First-principles data

r2SCAN on r2SCAN+rVV10 geometries predicts that a surface Ge atom (bonded to H, 2 Si and Ge; 1.6 Å below the surface's top heavy atom; one of 2 alike) of Si₀.₅Ge₀.₅(100) with Si–OH and Ge–H on every dimer, alternating sides along the dimer row (remark: one random arrangement of the alloy) has a Bader charge of Ge (ground state) of 0.09 e and a Bader charge of Ge (with the core hole, counting its charge) of -0.39 e.
r2SCAN meta-GGA gives interstitial Ge (Geᵢ) in diamond-cubic germanium [No. 227] (at the measured lattice, charge 0, atom: Ge with 5 Ge at 2.44 to 2.62 Å, bonded to the defect's own Ge) a Bader charge of Ge (ground state) of -0.07 e and a change in the Bader charge of Ge (from the perfect crystal) of -0.07 e.
r2SCAN meta-GGA gives a defect pair of a substitutional As impurity at the Ge site and an O vacancy (As_Ge–V_O) in rutile germanium(IV) oxide [No. 136] (charge +1, atom: Ge with 5 O at 1.79 to 1.89 Å, 2.1 Å from the defect) a Bader charge of Ge (ground state) of 2.47 e and a change in the Bader charge of Ge (from the perfect crystal) of -0.11 e.